Computed values

RPBE run on LiBGeO₄(100) surface (I4̄, no. 82), d_slab = 6.8 Å finished: calculated energy band gap = 3.45 eV